Relaxed structures from a DFT study of interstitial B at the 30° Shockley partial in Ge (Fd-3m)

They can include metastable forms and reference structures, such as a clean host or a free molecule. Learned potentials proposed many of the starting structures, and made any amorphous part.

The defect in the dipole's cell (BGe576, charge -1), relaxed in r2SCAN:
577
Lattice="21.4749 -19.7064 0.976 20.3655 19.7064 -0.8394 0 0 16.0607" pbc="T T T"
Ge 12.51 9.428 -0.343
Ge 28.774 10.247 -0.268
Ge 17.224 6.147 -0.164
Ge 26.499 6.956 -0.169
Ge 19.524 9.419 -0.153
Ge 26.474 9.407 -0.188
Ge 14.849 10.246 -0.224
Ge 14.869 12.72 -0.214
Ge 17.28 3.688 -0.09
Ge 24.255 3.682 -0.059
Ge 24.192 6.136 -0.124
Ge 19.547 6.961 -0.131
Ge 21.844 10.235 -0.144
Ge 21.85 12.694 -0.121
Ge 17.214 13.519 -0.136
Ge 24.166 13.514 -0.143
Ge 17.274 15.981 -0.064
Ge 24.203 15.972 -0.081
Ge 21.95 2.859 -0.041
Ge 19.614 16.81 -0.036
Ge 19.751 -0.417 0.092
Ge 15.201 0.405 0.077
Ge 22.051 0.403 0.075
Ge 19.892 -2.873 0.196
Ge 12.936 -0.43 0.156
Ge 12.971 -2.902 0.29
Ge 26.917 -2.858 0.279
Ge 29.306 -6.976 0.423
Ge 10.748 -6.304 0.466
Ge 31.626 -6.137 0.527
Ge 10.742 -3.897 0.462
Ge 31.641 -3.668 0.466
Ge 8.411 -7.027 0.59
Ge 6.14 -2.894 0.702
Ge 33.998 -2.898 0.684
Ge 6.201 -0.408 0.875
Ge 3.944 0.429 0.969
Ge 41.277 -0.422 1.105
Ge 38.988 0.423 1.141
Ge 4.231 2.887 1.2
Ge 6.601 3.688 1.28
Ge 6.647 6.156 1.368
Ge 34.512 3.658 1.538
Ge 34.557 6.126 1.548
Ge 8.997 6.943 1.58
Ge 11.347 10.276 1.639
Ge 13.712 6.139 1.745
Ge 29.965 6.995 1.687
Ge 29.947 9.437 1.704
Ge 9.601 -0.653 1.793
Ge 11.436 2.811 1.754
Ge 13.756 3.672 1.833
Ge 27.672 6.143 1.826
Ge 16.04 6.963 1.825
Ge 16.026 9.428 1.795
Ge 18.357 10.24 1.85
Ge 25.315 10.226 1.826
Ge 25.314 12.676 1.844
Ge 32.218 2.75 1.911
Ge 18.462 2.862 1.942
Ge 25.431 2.862 1.949
Ge 27.728 3.688 1.896
Ge 20.715 6.137 1.886
Ge 23.029 6.954 1.881
Ge 23.003 9.409 1.86
Ge 18.371 12.702 1.873
Ge 20.699 13.52 1.894
Ge 33.626 0.129 2.027
Ge 25.568 0.404 2.034
Ge 20.775 3.68 1.951
Ge 20.75 15.979 1.963
Ge 23.074 16.807 1.95
Ge 16.291 -0.421 2.137
Ge 23.264 -0.418 2.067
Ge 11.75 0.384 2.135
Ge 18.591 0.407 2.096
Ge 18.754 -16.809 2.19
Ge 21.081 -15.984 2.17
Ge 21.138 -13.523 2.248
Ge 21.073 -3.693 2.212
Ge 16.424 -2.877 2.228
Ge 23.388 -2.874 2.218
Ge 30.283 -0.226 2.189
Ge 16.498 -12.723 2.309
Ge 23.465 -12.703 2.263
Ge 16.513 -10.264 2.336
Ge 23.487 -10.238 2.297
Ge 18.826 -9.433 2.294
Ge 25.817 -9.418 2.344
Ge 18.81 -6.974 2.281
Ge 25.816 -6.948 2.327
Ge 14.174 -6.168 2.35
Ge 21.125 -6.151 2.27
Ge 14.131 -3.713 2.294
Ge 28.142 -3.63 2.326
Ge 28.147 -6.111 2.404
Ge 9.583 -3.01 2.434
Ge 30.466 -2.721 2.399
Ge 30.492 -10.276 2.509
Ge 11.897 -9.467 2.463
Ge 11.883 -7.027 2.484
Ge 32.833 -6.944 2.565
Ge 7.256 -6.219 2.615
Ge 35.166 -6.096 2.735
Ge 7.278 -3.78 2.654
Ge 35.195 -3.598 2.782
Ge 7.579 0.376 2.797
Ge 37.576 -2.871 2.911
B 31.956 0.79 2.873
Ge 2.83 -0.426 2.97
Ge 0.546 0.419 3.023
Ge 37.791 -0.405 3.111
Ge 7.803 2.824 3.269
Ge 35.581 0.571 3.394
Ge 35.716 3.006 3.542
Ge 10.177 6.083 3.623
Ge 33.428 6.998 3.574
Ge 10.174 3.585 3.686
Ge 31.089 6.288 3.713
Ge 12.513 6.942 3.724
Ge 12.514 9.428 3.673
Ge 28.791 10.232 3.741
Ge 31.089 3.883 3.783
Ge 26.508 6.965 3.837
Ge 26.479 9.416 3.823
Ge 14.845 10.265 3.779
Ge 14.855 12.747 3.782
Ge 14.953 2.854 3.885
Ge 28.859 2.88 3.924
Ge 17.275 3.679 3.926
Ge 24.258 3.68 3.949
Ge 17.219 6.14 3.85
Ge 24.203 6.136 3.887
Ge 19.543 6.956 3.883
Ge 19.525 9.416 3.859
Ge 21.847 10.234 3.869
Ge 21.86 12.694 3.889
Ge 17.202 13.537 3.873
Ge 24.18 13.513 3.868
Ge 17.252 16.003 3.945
Ge 24.227 15.973 3.927
Ge 21.955 2.86 3.969
Ge 19.597 16.814 3.98
Ge 19.801 -0.415 4.093
Ge 26.608 -0.419 4.114
Ge 15.078 0.401 4.124
Ge 22.1 0.406 4.074
Ge 28.858 0.407 4.063
Ge 22.218 -16.815 4.167
Ge 24.559 -15.984 4.191
Ge 17.662 -15.94 4.241
Ge 17.598 -3.697 4.235
Ge 24.568 -3.695 4.25
Ge 19.901 -2.871 4.208
Ge 12.77 -0.456 4.233
Ge 17.681 -13.495 4.299
Ge 24.62 -13.522 4.274
Ge 19.994 -12.685 4.266
Ge 26.96 -12.71 4.34
Ge 19.999 -10.232 4.299
Ge 22.317 -9.419 4.301
Ge 15.347 -6.976 4.344
Ge 22.296 -6.963 4.287
Ge 17.652 -6.151 4.29
Ge 24.617 -6.151 4.316
Ge 12.974 -2.904 4.31
Ge 26.882 -2.862 4.288
Ge 13.068 -10.275 4.436
Ge 26.988 -10.238 4.366
Ge 15.365 -9.427 4.353
Ge 29.339 -6.934 4.438
Ge 29.327 -9.421 4.486
Ge 10.701 -6.175 4.487
Ge 31.673 -6.071 4.534
Ge 10.685 -3.712 4.492
Ge 31.686 -3.571 4.467
Ge 8.408 -7.026 4.603
Ge 6.187 -2.927 4.706
Ge 34.062 -2.79 4.835
Ge 6.405 -0.46 4.819
Ge 4.105 0.409 4.928
Ge 32.174 0.745 4.969
Ge 41.197 -0.418 5.138
Ge 38.898 0.424 5.189
Ge 4.258 2.878 5.2
Ge 34.331 -0.344 5.286
Ge 6.618 3.682 5.274
Ge 6.659 6.153 5.371
Ge 34.563 3.842 5.55
Ge 34.582 6.261 5.584
Ge 9.004 6.945 5.588
Ge 11.346 10.282 5.65
Ge 32.27 3.052 5.719
Ge 11.407 2.792 5.784
Ge 13.703 6.125 5.764
Ge 16.034 6.958 5.835
Ge 29.948 7.021 5.761
Ge 16.024 9.427 5.797
Ge 29.941 9.456 5.75
Ge 25.315 10.222 5.841
Ge 13.741 3.653 5.853
Ge 27.693 3.714 5.909
Ge 20.719 6.136 5.898
Ge 27.655 6.164 5.852
Ge 23.032 6.953 5.891
Ge 23.004 9.407 5.873
Ge 18.357 10.238 5.857
Ge 18.374 12.702 5.873
Ge 25.31 12.671 5.865
Ge 20.704 13.518 5.9
Ge 30.212 -0.334 6.01
Ge 18.468 2.861 5.953
Ge 25.407 2.87 5.977
Ge 20.778 3.679 5.964
Ge 20.76 15.978 5.964
Ge 23.087 16.808 5.952
Ge 16.329 -0.422 6.102
Ge 23.215 -0.416 6.129
Ge 18.62 0.407 6.078
Ge 25.497 0.414 6.116
Ge 18.757 -16.812 6.222
Ge 21.083 -15.983 6.195
Ge 21.071 -3.688 6.231
Ge 16.43 -2.878 6.234
Ge 23.382 -2.87 6.237
Ge 21.133 -13.522 6.266
Ge 16.532 -12.668 6.325
Ge 23.46 -12.7 6.282
Ge 23.482 -10.238 6.313
Ge 18.841 -9.41 6.313
Ge 18.815 -6.958 6.303
Ge 25.808 -6.955 6.339
Ge 21.127 -6.143 6.289
Ge 14.138 -3.715 6.315
Ge 28.107 -3.653 6.335
Ge 11.581 0.356 6.259
Ge 16.529 -10.223 6.354
Ge 11.896 -9.465 6.449
Ge 25.813 -9.421 6.361
Ge 11.887 -7.029 6.446
Ge 14.18 -6.169 6.357
Ge 28.139 -6.125 6.416
Ge 30.435 -2.778 6.402
Ge 30.495 -10.274 6.522
Ge 32.835 -6.936 6.581
Ge 7.251 -6.227 6.636
Ge 9.553 -3.002 6.583
Ge 7.258 -3.79 6.702
Ge 35.179 -6.138 6.772
Ge 35.219 -3.663 6.846
Ge 37.581 -2.872 6.945
Ge 2.898 -0.423 6.912
Ge 7.4 0.412 6.919
Ge 0.611 0.42 6.971
Ge 37.72 -0.4 7.198
Ge 9.535 -0.649 7.256
Ge 35.415 0.473 7.323
Ge 7.767 2.847 7.302
Ge 35.656 2.934 7.503
Ge 10.168 6.087 7.641
Ge 33.419 7.047 7.609
Ge 10.156 3.592 7.706
Ge 31.122 6.204 7.74
Ge 12.507 6.942 7.738
Ge 12.514 9.426 7.684
Ge 31.134 3.758 7.771
Ge 26.471 9.415 7.845
Ge 14.854 10.24 7.794
Ge 28.772 10.252 7.767
Ge 14.881 12.711 7.8
Ge 14.969 2.852 7.897
Ge 28.858 2.905 7.915
Ge 17.284 3.685 7.936
Ge 17.228 6.143 7.858
Ge 24.189 6.141 7.909
Ge 19.55 6.958 7.895
Ge 26.493 6.967 7.864
Ge 19.527 9.417 7.87
Ge 21.848 10.233 7.883
Ge 21.854 12.692 7.903
Ge 17.221 13.521 7.883
Ge 24.17 13.512 7.884
Ge 24.207 15.969 7.945
Ge 29.036 0.454 8.015
Ge 21.942 2.861 7.992
Ge 24.244 3.687 7.975
Ge 17.284 15.983 7.952
Ge 19.625 16.809 7.988
Ge 19.746 -0.415 8.129
Ge 26.742 -0.403 8.098
Ge 15.206 0.404 8.108
Ge 22.042 0.406 8.115
Ge 22.242 -16.816 8.174
Ge 24.578 -15.988 8.195
Ge 19.893 -2.869 8.227
Ge 12.94 -0.431 8.187
Ge 17.617 -15.975 8.251
Ge 17.662 -13.516 8.317
Ge 24.628 -13.526 8.281
Ge 19.981 -12.699 8.284
Ge 26.968 -12.72 8.349
Ge 19.996 -10.24 8.315
Ge 22.316 -9.421 8.318
Ge 22.301 -6.962 8.303
Ge 17.642 -6.144 8.309
Ge 24.624 -6.145 8.331
Ge 17.59 -3.69 8.254
Ge 24.572 -3.684 8.266
Ge 12.973 -2.902 8.32
Ge 26.892 -2.857 8.306
Ge 26.989 -10.247 8.379
Ge 15.362 -9.42 8.374
Ge 15.336 -6.971 8.366
Ge 13.046 -10.222 8.466
Ge 29.326 -9.428 8.5
Ge 29.33 -6.942 8.454
Ge 10.75 -6.306 8.497
Ge 10.744 -3.898 8.492
Ge 31.663 -3.583 8.489
Ge 8.411 -7.024 8.622
Ge 31.663 -6.081 8.551
Ge 6.145 -2.899 8.73
Ge 34.041 -2.825 8.86
Ge 6.207 -0.412 8.896
Ge 3.953 0.428 8.986
Ge 41.312 -0.425 9.104
Ge 39.033 0.418 9.146
Ge 4.236 2.886 9.229
Ge 34.23 -0.367 9.289
Ge 6.604 3.688 9.31
Ge 6.649 6.156 9.397
Ge 34.559 3.792 9.548
Ge 34.58 6.225 9.583
Ge 8.997 6.942 9.608
Ge 29.95 7.027 9.748
Ge 11.347 10.271 9.663
Ge 9.6 -0.655 9.824
Ge 11.436 2.809 9.783
Ge 32.256 3.022 9.793
Ge 13.713 6.135 9.773
Ge 16.044 6.952 9.848
Ge 16.034 9.412 9.812
Ge 29.94 9.46 9.753
Ge 13.756 3.669 9.862
Ge 27.711 3.707 9.93
Ge 20.714 6.139 9.919
Ge 27.663 6.16 9.863
Ge 23.029 6.956 9.916
Ge 23.003 9.411 9.893
Ge 18.361 10.233 9.873
Ge 25.314 10.229 9.861
Ge 18.379 12.694 9.893
Ge 25.312 12.679 9.877
Ge 20.704 13.515 9.92
Ge 18.461 2.865 9.975
Ge 25.419 2.869 9.985
Ge 20.774 3.682 9.987
Ge 20.758 15.974 9.988
Ge 23.08 16.805 9.977
Ge 23.252 -0.414 10.115
Ge 30.087 -0.376 10.09
Ge 18.592 0.41 10.135
Ge 25.549 0.413 10.089
Ge 18.773 -16.817 10.219
Ge 21.092 -15.984 10.197
Ge 21.072 -3.687 10.245
Ge 16.292 -0.418 10.173
Ge 11.749 0.382 10.165
Ge 21.14 -13.525 10.277
Ge 16.526 -12.682 10.343
Ge 23.466 -12.706 10.293
Ge 23.483 -10.243 10.327
Ge 18.838 -9.416 10.326
Ge 18.815 -6.962 10.313
Ge 21.128 -6.144 10.302
Ge 14.132 -3.709 10.327
Ge 16.426 -2.874 10.261
Ge 23.384 -2.869 10.252
Ge 16.527 -10.233 10.369
Ge 25.812 -9.428 10.374
Ge 25.803 -6.963 10.355
Ge 14.175 -6.162 10.384
Ge 28.131 -6.139 10.435
Ge 28.092 -3.672 10.355
Ge 30.413 -2.808 10.434
Ge 32.247 0.658 10.373
Ge 30.493 -10.278 10.538
Ge 11.894 -9.452 10.509
Ge 11.882 -7.016 10.523
Ge 9.583 -3.012 10.466
Ge 32.842 -6.948 10.591
Ge 7.257 -6.222 10.651
Ge 7.278 -3.782 10.688
Ge 35.195 -6.168 10.772
Ge 35.242 -3.703 10.84
Ge 7.574 0.373 10.828
Ge 37.61 -2.897 10.94
Ge 2.847 -0.428 10.987
Ge 0.571 0.418 11.033
Ge 37.919 -0.438 11.135
Ge 35.682 0.433 11.101
Ge 7.801 2.821 11.3
Ge 35.707 2.892 11.476
Ge 33.432 7.003 11.623
Ge 10.172 3.582 11.716
Ge 10.175 6.078 11.652
Ge 12.513 9.418 11.7
Ge 31.11 3.871 11.789
Ge 31.096 6.279 11.757
Ge 12.51 6.935 11.752
Ge 14.857 10.219 11.804
Ge 28.791 10.231 11.795
Ge 14.882 12.68 11.807
Ge 14.951 2.855 11.917
Ge 28.875 2.887 11.931
Ge 17.217 6.143 11.883
Ge 24.202 6.138 11.925
Ge 19.541 6.958 11.916
Ge 26.508 6.969 11.879
Ge 19.523 9.418 11.891
Ge 26.477 9.419 11.861
Ge 21.845 10.236 11.901
Ge 21.858 12.696 11.922
Ge 17.216 13.507 11.899
Ge 24.177 13.515 11.901
Ge 21.957 2.863 12.007
Ge 17.273 3.682 11.959
Ge 24.261 3.682 11.991
Ge 17.274 15.966 11.971
Ge 24.225 15.975 11.96
Ge 19.61 16.804 12.007
Ge 19.805 -0.411 12.135
Ge 26.664 -0.409 12.141
Ge 22.107 0.408 12.124
Ge 28.936 0.419 12.097
Ge 22.223 -16.817 12.196
Ge 24.561 -15.986 12.222
Ge 19.903 -2.868 12.243
Ge 15.075 0.402 12.157
Ge 17.642 -15.979 12.253
Ge 17.674 -13.523 12.326
Ge 24.62 -13.524 12.304
Ge 19.988 -12.7 12.295
Ge 19.995 -10.242 12.329
Ge 22.314 -9.424 12.331
Ge 22.296 -6.965 12.318
Ge 24.617 -6.151 12.346
Ge 17.653 -6.149 12.323
Ge 17.6 -3.694 12.269
Ge 24.567 -3.692 12.282
Ge 12.972 -2.903 12.344
Ge 26.882 -2.861 12.326
Ge 12.767 -0.455 12.266
Ge 26.96 -12.713 12.37
Ge 26.988 -10.242 12.396
Ge 15.367 -9.423 12.388
Ge 15.347 -6.973 12.378
Ge 13.07 -10.27 12.479
Ge 29.327 -9.428 12.516
Ge 29.34 -6.942 12.467
Ge 10.699 -6.172 12.526
Ge 10.683 -3.709 12.527
Ge 31.704 -3.586 12.499
Ge 8.407 -7.026 12.647
Ge 31.68 -6.084 12.56
Ge 6.185 -2.926 12.738
Ge 34.108 -2.837 12.838
Ge 6.398 -0.459 12.853
Ge 32.387 0.6 12.929
Ge 4.095 0.407 12.965
Ge 34.597 -0.397 13.072
Ge 41.256 -0.428 13.155
Ge 38.981 0.407 13.21
Ge 4.253 2.876 13.233
Ge 6.614 3.677 13.305
Ge 6.655 6.148 13.402
Ge 34.598 3.734 13.544
Ge 34.597 6.179 13.596
Ge 9.001 6.937 13.618
Ge 32.306 2.939 13.685
Ge 11.342 10.268 13.677
Ge 11.404 2.793 13.815
Ge 13.7 6.126 13.796
Ge 29.972 6.977 13.82
Ge 16.023 9.422 13.841
Ge 29.951 9.425 13.796
Ge 13.738 3.654 13.885
Ge 27.722 3.7 13.939
Ge 20.716 6.138 13.931
Ge 27.668 6.151 13.883
Ge 16.032 6.955 13.873
Ge 23.029 6.954 13.926
Ge 23 9.409 13.907
Ge 18.356 10.235 13.894
Ge 25.312 10.224 13.876
Ge 18.374 12.697 13.914
Ge 25.306 12.673 13.899
Ge 20.702 13.518 13.936
Ge 30.343 -0.368 14.01
Ge 18.466 2.864 13.987
Ge 25.43 2.863 14.008
Ge 20.777 3.682 13.998
Ge 20.757 15.978 14.002
Ge 23.084 16.809 13.987
Ge 16.326 -0.422 14.135
Ge 18.615 0.409 14.112
Ge 18.75 -16.826 14.247
Ge 21.074 -15.988 14.221
Ge 23.259 -0.414 14.165
Ge 25.563 0.408 14.161
Ge 21.131 -13.528 14.297
Ge 23.457 -12.703 14.312
Ge 23.481 -10.241 14.343
Ge 18.837 -9.421 14.343
Ge 18.815 -6.966 14.333
Ge 21.128 -6.146 14.321
Ge 14.136 -3.717 14.347
Ge 21.076 -3.688 14.264
Ge 16.428 -2.878 14.267
Ge 23.389 -2.87 14.273
Ge 11.575 0.358 14.29
Ge 16.529 -12.692 14.351
Ge 16.527 -10.242 14.382
Ge 25.811 -9.426 14.391
Ge 25.808 -6.959 14.368
Ge 14.178 -6.172 14.391
Ge 28.139 -6.133 14.443
Ge 28.117 -3.659 14.36
Ge 30.457 -2.818 14.442
Ge 11.898 -9.472 14.49
Ge 11.887 -7.034 14.482
Ge 30.491 -10.284 14.552
Ge 32.829 -6.955 14.614
Ge 9.549 -2.999 14.616
Ge 7.246 -6.222 14.672
Ge 7.254 -3.786 14.736
Ge 35.195 -6.212 14.775
Ge 35.24 -3.769 14.833
Ge 37.593 -2.926 14.962
Ge 2.889 -0.422 14.959
Ge 0.598 0.414 15.024
Ge 7.392 0.413 14.955
Ge 37.83 -0.466 15.189
Ge 35.558 0.337 15.213
Ge 9.53 -0.646 15.289
Ge 7.764 2.847 15.334
Ge 35.653 2.809 15.524
Ge 33.436 6.987 15.627
Ge 10.154 3.592 15.738
Ge 10.166 6.087 15.673
Ge 31.213 3.592 15.843
Ge 31.166 6.084 15.778
Ge 12.505 6.943 15.771
Ge 33.409 -0.656 15.888
Ge 14.966 2.854 15.929
Ge 28.889 2.878 15.94
Ge 26.853 -0.404 16.138
Ge 29.192 0.446 16.089
Ge 22.228 -16.82 16.206
Ge 24.567 -15.993 16.227
Ge 17.588 -16.003 16.276
Ge 17.653 -13.542 16.344
Ge 24.621 -13.533 16.312
Ge 19.972 -12.711 16.314
Ge 19.993 -10.25 16.345
Ge 22.314 -9.424 16.348
Ge 22.305 -6.963 16.333
Ge 17.639 -6.153 16.338
Ge 17.589 -3.696 16.284
Ge 24.588 -3.681 16.297
Ge 26.959 -12.73 16.38
Ge 26.978 -10.262 16.409
Ge 15.359 -9.438 16.402
Ge 15.334 -6.985 16.395
Ge 24.63 -6.143 16.362
Ge 13.052 -10.267 16.49
Ge 29.31 -9.451 16.531
